First-principles data

Formula	System	Method	Remark	Result
low-density non-crystalline InGaZnO4 (mass density 5.53 g/cm³)	O atom (of a hydroxyl; neighbours In at 2.13 Å (which has 6 O), In at 2.13 Å (5 O); H at 0.972 Å; 0.97 Å from the defect) at interstitial H (charge +1; as a hydroxyl; nearest metals In at 2.6 Å, In at 2.7 Å, Zn at 2.8 Å, Zn at 3.0 Å and In at 3.1 Å)	HSE06 on r2SCAN geometries	such values missed their lab check; a learned potential made the glass	C_Q(¹⁷O) -6.57 MHz; quadrupolar asymmetry parameter ηQ 0.85
amorphous multicomponent oxide with In, Ga and Zn cations in a mole ratio of 1:1:2	O atom (bonded to 3 In and 1 Ga; 2.96 Å from the defect) at an O vacancy holding one H (charge +1; as H on metal; the missing O was bonded to 3 In and 1 Zn; nearest metals Zn at 1.9 Å, In at 2.2 Å, In at 2.3 Å, In at 2.7 Å and Zn at 3.6 Å)	LAK on r2SCAN geometries	such values missed their lab check; a learned potential made the glass; includes a lasting rearrangement of the glass	C_Q(¹⁷O) 1.83 MHz
amorphous In-Ga-Zn oxide (In:Ga:Zn = 1:3:2)	O atom (bonded to 2 Ga; to 2 Ga and 1 Zn without the defect; 1.47 Å from the defect) at interstitial H (charge -1; as a hydroxyl; nearest metals Zn at 2.2 Å, Ga at 2.5 Å, Ga at 2.7 Å, In at 2.8 Å and Ga at 3.0 Å)	HSE06 on r2SCAN geometries	such values missed their lab check; a learned potential made the glass; it may ionize in a larger cell; metals trap two of the electrons, and in HSE06 such forms are almost never as stable as charge +1; includes a lasting rearrangement of the glass; the sign means little, as η is near 1	C_Q(¹⁷O) -4.96 MHz
amorphous oxide of Ga and Zn in the atomic ratio 1:5	O atom (neighbours Zn at 1.90 Å (which has 4 O), Zn at 1.94 Å (3 O), Zn at 2.01 Å (4 O), Zn at 2.06 Å (3 O); 2.82 Å from the defect) at an O vacancy (charge 0; the missing O was bonded to 4 Zn; nearest metals Zn at 1.5 Å, Zn at 1.7 Å, Zn at 2.0 Å, Zn at 2.1 Å and Zn at 2.8 Å)	LAK on r2SCAN geometries	such values missed their lab check; a learned potential made the glass; the sign means little, as η is near 1	C_Q(¹⁷O) -2.80 MHz; quadrupolar asymmetry parameter ηQ 0.88
amorphous multicomponent oxide with In, Ga and Zn cations in a mole ratio of 3:1:2	O atom (bonded to 2 In and 1 Ga at 1.82 to 2.16 Å), quenched, defect-free, sample ID 1	r²SCAN	such values missed their lab check; a learned potential made the glass	C_Q(¹⁷O) 4.33 MHz; quadrupolar asymmetry parameter ηQ 0.42
amorphous multicomponent oxide with In, Ga and Zn cations in a mole ratio of 1:1:4	O atom (bonded to 3 In and 1 Zn at 2.15 to 2.39 Å), quenched, defect-free, sample ID 4	r²SCAN	such values missed their lab check; a learned potential made the glass	C_Q(¹⁷O) 1.43 MHz; quadrupolar asymmetry parameter ηQ 0.52
amorphous multicomponent oxide with In, Ga and Zn cations in a mole ratio of 4:2:3	O atom (bonded to 2 In and 1 Ga; 3.55 Å from the defect) at an O vacancy (charge +2; the missing O was bonded to 1 In, 1 Ga and 2 Zn; nearest metals Zn at 2.3 Å, Zn at 2.3 Å, Ga at 2.9 Å, Ga at 3.2 Å and In at 3.7 Å)	HSE06 on r2SCAN geometries	such values missed their lab check; a learned potential made the glass; includes a lasting rearrangement of the glass	C_Q(¹⁷O) 6.10 MHz
amorphous oxide of In and Zn in the atomic ratio 1:2	O atom (bonded to 2 In and 1 Zn at 1.89 to 2.11 Å), quenched, defect-free, sample ID 1	LAK on r2SCAN geometries	such values missed their lab check; a learned potential made the glass	C_Q(¹⁷O) 4.44 MHz
amorphous multicomponent oxide with In, Ga and Zn cations in a mole ratio of 2:1:1	O atom (bonded to 2 In, 1 Ga and 1 Zn; 3.02 Å from the defect) at an O vacancy (charge 0; the missing O was bonded to 3 In and 1 Ga; nearest metals In at 1.5 Å, In at 1.9 Å, Ga at 2.4 Å, In at 2.8 Å and Zn at 3.2 Å)	r²SCAN	such values missed their lab check; a learned potential made the glass; includes a lasting rearrangement of the glass	C_Q(¹⁷O) 2.12 MHz; quadrupolar asymmetry parameter ηQ 0.52
amorphous oxide of Ga and Zn in the atomic ratio 2:1	O atom (bonded to 3 Ga at 1.84 to 1.88 Å), quenched, defect-free, sample ID 1	HSE06 on r2SCAN geometries	such values missed their lab check; a learned potential made the glass	C_Q(¹⁷O) 5.82 MHz
amorphous oxide of In and Ga in the atomic ratio 1:5	O atom (bonded to 2 In and 1 Ga; to 2 In and 2 Ga without the defect; 2.71 Å from the defect) at an O vacancy (charge +2; the missing O was bonded to 1 In and 2 Ga; nearest metals Ga at 2.0 Å, In at 2.4 Å, Ga at 2.5 Å, Ga at 3.4 Å and Ga at 3.7 Å)	HSE06 on r2SCAN geometries	such values missed their lab check; a learned potential made the glass; the structure isn't a minimum in HSE06; includes a lasting rearrangement of the glass	C_Q(¹⁷O) 3.29 MHz
amorphous Ga-Zn oxide (Ga:Zn = 1:1)	O atom (bonded to 3 Ga; 2.42 Å from the defect) at an O vacancy holding two H (charge +2; as one H on metal and a hydroxyl; the missing O was bonded to 2 Ga and 2 Zn; nearest metals Ga at 1.8 Å, Zn at 2.6 Å, Zn at 2.9 Å, Ga at 3.0 Å and Zn at 3.1 Å)	HSE06 on r2SCAN geometries	such values missed their lab check; a learned potential made the glass	C_Q(¹⁷O) 5.30 MHz
amorphous In-Ga-Zn oxide (In:Ga:Zn = 3:2:1)	O atom (bonded to 2 In and 1 Ga at 1.87 to 2.21 Å), defect-free, quenched sample 2	LAK on r2SCAN geometries	such values missed their lab check; a learned potential made the glass	C_Q(¹⁷O) 3.62 MHz
amorphous oxide of In and Zn in the atomic ratio 2:1	O atom (bonded to 3 In; 3.81 Å from the defect) at an O vacancy (charge +2; the missing O was bonded to 3 In; nearest metals In at 2.2 Å, In at 2.4 Å, In at 2.6 Å, In at 3.2 Å and Zn at 3.3 Å)	r²SCAN	such values missed their lab check; a learned potential made the glass	C_Q(¹⁷O) 5.32 MHz; quadrupolar asymmetry parameter ηQ 0.29
amorphous oxide of In and Ga in the atomic ratio 1:1	O atom (bonded to 2 In and 1 Ga at 1.83 to 2.09 Å), quenched, defect-free, sample ID 1	HSE06 on r2SCAN geometries	such values missed their lab check; a learned potential made the glass	C_Q(¹⁷O) 5.18 MHz
amorphous multicomponent oxide with In, Ga and Zn cations in a mole ratio of 5:1:6	O atom (bonded to 1 In and 2 Zn; to 2 In and 2 Zn without the defect; 3.41 Å from the defect) at interstitial H (charge -1; as H on metal; nearest metals Zn at 1.6 Å, Zn at 1.7 Å, In at 2.7 Å, In at 3.4 Å and Ga at 3.6 Å)	r²SCAN	such values missed their lab check; a learned potential made the glass; usually not the lowest form at this charge; includes a lasting rearrangement of the glass	C_Q(¹⁷O) 3.75 MHz; quadrupolar asymmetry parameter ηQ 0.68
amorphous multicomponent oxide with In, Ga and Zn cations in a mole ratio of 2:2:1	O atom (bonded to 2 In, 1 Ga and 1 Zn; to 1 In, 1 Ga and 1 Zn without the defect; 3.31 Å from the defect) at interstitial H (charge -1; as a hydroxyl; nearest metals Zn at 2.5 Å, In at 2.7 Å, Zn at 2.7 Å, In at 3.0 Å and Ga at 3.1 Å)	r²SCAN	such values missed their lab check; a learned potential made the glass; metals trap two of the electrons, and in HSE06 such forms are almost never as stable as charge +1; the sign means little, as η is near 1	C_Q(¹⁷O) 3.73 MHz; quadrupolar asymmetry parameter ηQ 0.92
amorphous multicomponent oxide with In, Ga and Zn cations in a mole ratio of 5:1:3	O atom (bonded to 2 In and 1 Ga; to 2 In, 1 Ga and 1 Zn without the defect; 3.97 Å from the defect) at interstitial H (charge -1; as H on metal; nearest metals In at 1.9 Å, In at 2.1 Å, Ga at 2.2 Å, Zn at 3.0 Å and Zn at 3.1 Å)	HSE06 on r2SCAN geometries	such values missed their lab check; a learned potential made the glass; usually not the lowest form at this charge	C_Q(¹⁷O) 4.47 MHz
amorphous multicomponent oxide with In, Ga and Zn cations in a mole ratio of 10:1:1	O atom (neighbours In at 2.08 Å (which has 6 O), In at 2.18 Å (6 O), In at 2.26 Å (6 O), In at 2.63 Å (5 O); 2.6 Å from the defect) at an O vacancy (charge 0; the missing O was bonded to 2 In and 1 Zn; nearest metals In at 1.7 Å, In at 1.9 Å, Zn at 2.1 Å, In at 3.4 Å and In at 3.5 Å)	LAK on r2SCAN geometries	such values missed their lab check; a learned potential made the glass; it may ionize in a larger cell	C_Q(¹⁷O) 1.05 MHz; quadrupolar asymmetry parameter ηQ 0.37
amorphous multicomponent oxide with In, Ga and Zn cations in a mole ratio of 2:1:3	O atom (bonded to 1 In, 1 Ga and 2 Zn; 2.98 Å from the defect) at interstitial H (charge +1; as a hydroxyl; nearest metals Zn at 2.4 Å, Zn at 2.4 Å, In at 2.7 Å, In at 2.8 Å and In at 2.8 Å)	r²SCAN	such values missed their lab check; a learned potential made the glass; the sign means little, as η is near 1	C_Q(¹⁷O) 2.13 MHz; quadrupolar asymmetry parameter ηQ 0.99
amorphous oxide of In and Zn in the atomic ratio 1:1	O atom (bonded to 2 In and 2 Zn at 1.94 to 2.34 Å), quenched, defect-free, sample ID 3	r²SCAN	such values missed their lab check; a learned potential made the glass	C_Q(¹⁷O) -1.75 MHz; quadrupolar asymmetry parameter ηQ 0.63